DFT results

Compound  Symmetry  System  Method  Remark  Result
diamond-cubic Ge  Fd-3m  Ta on Ge's site, charge -1, 2 unpaired electrons, no free-carrier scattering  HSE06 (partly with r²SCAN force constants) + T-matrix and Boltzmann transport  the same calculation in r2SCAN missed its lab check on dopants that give free carriers; leaves out scattering by the defect's spin or reorientation; from a small supercell, whose images affect the defect strongly  κph (T = 300 K, n_def = 1 × 10¹⁷ cm⁻³) 66.3 W m-1 K-1; lattice thermal conductivity κL (300 K, 1e18 defects/cm³) 64.8 W m-1 K-1; lattice thermal conductivity (LTC) with 1 × 10^19 defects/cm^3 at T = 300 K 56.4 W m-1 K-1; lattice contribution to the thermal conductivity at 300 K with 1 × 10²⁰ defects per cm³ 35.6 W m-1 K-1; phonon heat conductivity for 1 × 10²¹ defects per cubic centimeter at 300 K 13.7 W m-1 K-1
first intermediate in the aqueous cleavage of the Si-O bond of Si(OSiH3)F2-OSiH3 (a cluster model of SiO2) by water (helped by ethylenediamine)  -  3 further explicit waters, etchant at 1 mol/L, associative path; at this point: adduct  ωB97M-V/SMD//B3LYP-D4  -  Si–O(leaving group) Wiberg bond index 0.70; IAO partial charge of the central Si 1.97 e; IAO charge q(O) of the leaving atom -1.02 e
F-loss channel forming RuH2F⁻ in DEA to gaseous RuH2F2  -  -  PBE0-D3(BJ)//ωB97X-D3(BJ)  not checked against measurements  thermochemical onset at 0 K 2.79 eV
formation of MoO2(HCl)(NH)* from MoO2(NH2)Cl* on the Mo/N-terminated (001) surface of β-Mo2N  -  -  RPBE//rev-vdW-DF2  this method puts whole depositions too far uphill  ΔrE for separately adsorbed species 2.37 eV
gas-phase dissociative ionization e⁻ + SiH2(SiMe3) → SiH(SiMe3) + H⁺ + 2 e⁻  -  -  r²SCAN-D4//ωB97X-D3(BJ)  not checked against measurements  thermochemical onset at 0 K 16.99 eV
the reaction WCl6(g) + 5/2 Si2H6(g) → WSi2(s) + 3 SiCl2(g) + 15/2 H2(g)  -  -  RPBE//rev-vdW-DF2  this method missed its lab check, putting depositions too far uphill  electronic energy change of the reaction, ΔE -0.72 eV; reaction free energy at 200 °C with each gas at 1 bar -5.22 eV; reaction free energy at 300 °C with each gas at 1 bar -6.06 eV; reaction free energy at 400 °C with each gas at 1 bar -6.91 eV
β-Si3N4(0001) surface terminated with 6.0 NH2 and 6.0 NH per nm²  -  band of the antisymmetric Si-N stretch of NH bonded to two Si (one mode per cell) at the reacting site before the step N-H* + Hf(NEtMe)4 → N-Hf(NEtMe)3* + HNEtMe, 1.5 nm² cell  GGA-PBEsol  not checked against measurements; less sure, as it couples to atoms that were held  per-cell infrared absorption intensity for light polarized normal to the surface 2.0 km/mol
a-SiO2 with a surface OH coverage of 4.1 per nm²  -  reaction O-H* + TaCl5 → O-TaCl4* + HCl, 1.45 nm² cell, gas at 10 Pa  transition-state theory on r²SCAN+rVV10  this method missed its lab check on sticking probabilities; a lower path may exist; one patch of a glass that a learned potential made; the saddle may be that of another motion; the slab has a lower form  activation energy for reaction out of the adsorbed state from the Arrhenius equation at 250 °C 0.75 eV; log10 of the frequency factor for reaction of the adsorbed molecule in s⁻¹ at 250 °C 15.1; lg(k/s⁻¹) for the reaction starting from the adsorbed state, 250 °C 7.8; log10 of the back-reaction rate constant in s⁻¹ at 250 °C 6.9; log10 of the probability of reaction per gas-surface collision at 250 °C 0.0
HfO2  Pca21  Ir on Hf's site  r²SCAN  this charge state isn't settled  QTAIM charge of the Ir atom with the defect in the +1 charge state 2.04 e
GaN  P63mc  Mn on Ga's site at the threading edge (a-type) dislocation, Burgers vector 1/3⟨11-20⟩, line along [0001], glide plane (1-100), core structure: 5/7 ring, one defect per 10.4 Å of line  HSE06 on r²SCAN geometries  the same calculation in r2SCAN missed its lab check in Si  binding energy of the defect to the dislocation, positive for attraction, Fermi level 51% of the way from VBM to CBM, charge state +1 at the core vs -1 in the bulk 1.15 eV; Eb to the dislocation (q = +1, Eb > 0 attractive) 1.96 eV; Eb to the dislocation (q = -1, Eb > 0 attractive) 0.94 eV
F-atom loss on electron ionization of gaseous AsF2Br (products: AsFBr⁺ + F + 2 e⁻)  -  -  B2GP-PLYP-D3(BJ)//ωB97X-D3(BJ)  not checked against measurements  thermochemical onset at 0 K 13.28 eV
clean (001) surface of C54-type TiSi2  -  reaction HfCl4 → HfCl3* + Cl* at a full inhibitor layer of bis(dimethylamino)dimethylsilane (bound by SiMe2(NMe2)2 → SiC4H12N* + C2H6N*; 1.3 per nm²), 1.57 nm² cell  rev-vdW-DF2//r²SCAN+rVV10  not checked against measurements; other bonds change too; the slab has a lower form  ΔE, separated reactants → adsorbed products -2.86 eV
F on O's site in amorphous In2O3  -  mean over sites  r²SCAN  a learned potential made the glass; not checked against measurements; the sites that gave a value needn't be typical  ΔE_rxn of O vacancy filling (½F2 reference, charge 0 → +1, EF = EC, negative when favored) -5.14 eV; ΔE_rxn of O vacancy filling (½F2 reference, charge +2 → +1, EF = EC, negative when favored) -4.00 eV
adsorbate-free TiN(100) paired with non-crystalline SiO2 bearing 4.1 OH per square nanometre  -  initial uptake of MoO2Br2 after the inhibitor acetylacetone (enol) (100 Pa; a layer with a one-molecule gap in each cell wherever it stays), precursor at 10 Pa  transition-state theory on rev-vdW-DF2//r²SCAN+rVV10 (no better than guessing on published processes)  this method missed its lab check on sticking probabilities; first steps on ideal surfaces, not a film's selectivity; one patch of a glass that a learned potential made; the limits are for a further step that takes 1 s or no time; the slab has a lower form; this approach missed its lab check on selectivity; uptake on TiN(100) is rough  lower limit of log10(uptake rate on TiN(100) / uptake rate on SiO2) at 250 °C 3.1; lower limit of log10(uptake rate on TiN(100) / uptake rate on SiO2) at 400 °C 2.7; lower limit of log10(uptake rate on TiN(100) / uptake rate on SiO2) at 550 °C 2.4; upper estimate of the log10 relative uptake rate, TiN (100) versus SiO2, at 250 °C 6.2; upper estimate of the log10 relative uptake rate, TiN (100) versus SiO2, at 400 °C 5.2; upper estimate of the log10 relative uptake rate, TiN (100) versus SiO2, at 550 °C 4.4
2L WS2 (3R, AbA/BcB)  -  at +4% biaxial strain, sites lettered from the bottom, anions in capitals  rev-vdW-DF2  not checked against measurements  calculated energy gap 0.6 eV
CCHCH2O/Co(0001) adsorption system  -  -  rev-vdW-DF2  -  minimum adsorbate–surface C–Co distance 1.81 Å; minimum adsorbate–surface O–Co distance 1.97 Å; longest C–C bond in the adsorbed species 1.51 Å; longest C–H bond in the adsorbed species 1.11 Å; d_C–O of the adsorbed species 1.45 Å
TiF + H channel of gas-phase TiHF dissociation  -  -  CCSD(T)//ωB97X-D3(BJ)  not checked against measurements  ΔE_diss(0 K) 2.89 eV
rutile polymorph of TiO2  -  (101) film strained 50% of the way to the lattice of WO2, space group P1, the ideal rutile cell's axes  GGA-PBEsol  the same calculation in PBEsol on the r2SCAN+rVV10 structure missed its lab check  optical dielectric constant ε_opt (E ∥ a) 6.64; bb component of the electronic dielectric tensor 6.81; clamped-ion dielectric constant in the c direction 8.55
Si0.5Ge0.5(100)-(2×1) slab whose dimer atoms each carry one H  -  F atom (in C2H2F3O2; bonded to C; one of 3 alike) of reacted CF3COOH (turned into C2H2F3O2 (with H from the slab, on Si)), coverage 0.82 per nm²  HSE06 ΔSCF on r²SCAN+rVV10 geometries  one random arrangement of the alloy; other products may be lower  F 1s core ionization energy (relative to the vacuum level of the surface with no adsorbate, calibrated using one experimental peak) 692.96 eV
Mo(110), with half a layer of O in threefold hollows (2×1)  -  O atom (bonded to C, and to 2 Mo of the surface) of intact adsorbed butanal, coverage 0.89 per nm²  RPBE ΔSCF on r²SCAN+rVV10 geometries  its lab check passed, but had no case like this  O 1s core-electron binding energy (CEBE) from EF on a scale anchored to one measured line 531.18 eV
the gas-phase dissociation BMe3(PH3)⁺ → BMe3 + PH3⁺  -  -  ωB97M-V//ωB97X-D3(BJ)  not checked against measurements  E_diss at 0 K 1.11 eV
interstitial H in amorphous In-Ga-Zn oxide (In:Ga:Zn = 2:1:2)  -  mean over sites  HSE  a learned potential made the glass; not checked against measurements; only 4 of 28 sites gave a value; in r2SCAN it would probably ionise first at some sites; a larger cell would probably lower r2SCAN's barrier at most sites  lowest single-hop barrier from metal-bound H to hydroxyl, charge state -1 1.59 eV
180° polarization domain wall on the (010) plane of orthorhombic ZrO2 (space group No. 29, Pca2_1)  -  with the tetragonal pattern reversed and the polar layers in register, which is locally Pbca, at -1% biaxial strain across the polar axis  r²SCAN+rVV10  not checked against measurements  domain wall formation energy (DWE) -41.8 mJ/m²; domain-wall migration barrier for a one-step move of the whole wall, oxygen crossing the cation plane 171.0 mJ/m²; change in polarization across the wall, with oxygen crossing the cation plane 130.8 μC cm⁻²; lattice expansion perpendicular to the wall plane -4 pm
SiON wet-etch step in which HF cleaves the Si-O bond of the model cluster Si(NH2)2(OH)-OSiH3 in water  -  3 further explicit waters, etchant at 1 mol/L, associative path  ωB97M-V/SMD//B3LYP-D4  this method missed its lab check; probably overstates the barrier, as another protonated group would leave first  contribution of the gas-phase electronic energy to Δ‡G at T = 25 °C 88.3 kJ/mol; solvation part of ΔG_act (continuum model, T = 25 °C) -9.8 kJ/mol; ZPE part of the Gibbs barrier (25 °C) -5.3 kJ/mol; thermal enthalpy term in the activation free energy at 25 °C -2.0 kJ/mol; entropic barrier −TΔS‡ at 25 °C 3.4 kJ/mol
bond scission CH3OH(a) → CH2OH(a) + H(a) on Ru(0001) with an ethylbenzene adlayer of 1.3 molecules/nm²  -  1.59 nm² cell, PhEt: ethylbenzene  r²SCAN+rVV10//rev-vdW-DF2  the same calculation in rev-vdW-DF2 missed its lab check on clean surfaces' barriers  activation energy from the adsorbed reactant 0.75 eV; transition-state energy relative to the separately adsorbed products 1.15 eV
TiPdGe  P-62m  r2SCAN structure  GGA-PBEsol  -  average carrier speed at the Fermi level 2.10 ×10⁵ m/s
non-crystalline In–Ga–Zn oxide with [In]:[Ga]:[Zn] = 5:1:6  -  Zn atom (bonded to 4 O at 1.93 to 2.09 Å), defect-free, quenched sample 1  HSE06 on r²SCAN geometries  such values missed their lab check; a learned potential made the glass  ⁶⁷Zn quadrupole coupling constant (C_Q) 11.0 MHz
an isolated pair of neutral Tc and I atoms  -  lowest electronic state found, spin-unrestricted  scalar-relativistic LDA  unlike r2SCAN's  number of excess majority-spin electrons at a distance of 1 Å 0.00; number of excess majority-spin electrons at a distance of 1.5 Å 0.00; number of excess majority-spin electrons at a distance of 2.4 Å 4
CHNH2 on the (111) surface of iridium precovered with 9.7 fluorine atoms per nm²  -  1.03 nm² cell  RPBE//rev-vdW-DF2  the same calculation in rev-vdW-DF2 missed its lab check on clean surfaces  reaction energy to form it from the gases CH4, NH3 and H2 0.27 eV; adsorption energy difference from the bare surface (positive if weaker) -0.88 eV
amorphous In-Ga-Zn oxide (In:Ga:Zn = 1:1:4)  -  O atom (neighbours Ga at 1.92 Å (which has 4 O), Ga at 1.98 Å (4 O), Zn at 2.06 Å (4 O), Zn at 2.09 Å (4 O); 1.46 Å from the defect) at an O vacancy (charge +2; the missing O was bonded to 1 In, 1 Ga and 2 Zn; nearest metals Zn at 1.7 Å, Zn at 2.1 Å, Ga at 2.3 Å, In at 2.7 Å and Zn at 3.1 Å)  LAK with a full core hole on r²SCAN geometries  such values missed their lab check; a learned potential made the glass  O K-edge XANES onset shift (same atom, with defect minus without) 0.43 eV; change in oxygen K-edge X-ray absorption centroid energy from that of the same atom without the defect -0.67 eV
Au(111) with 7.7 F per nm² on its terrace  -  etch step *AuF + *F → AuF2(g) (the Au is an adatom, and takes F from the terrace), 1.16 nm² cell  rev-vdW-DF2//r²SCAN+rVV10  not checked against measurements; its electronic state is in doubt; the open-shell product is less sure  overall activation energy with desorption included, taken as the largest climb from any state to a later one 1.71 eV
gas-phase reaction cyclo[C(CH3)(SiH3)CHCHCHCH] → cyclo[CH(CH3)CHCHCHCH] + SiH2  -  -  transition-state theory on r²SCAN-D4//ωB97M-V with Lindemann falloff  the same calculation in ωB97M-V missed its lab check on main-group rates; the saddle lies below the separated products  common logarithm of the gas-phase rate coefficient in s⁻¹ at 300 °C, N2 pressure 100 Pa -9.5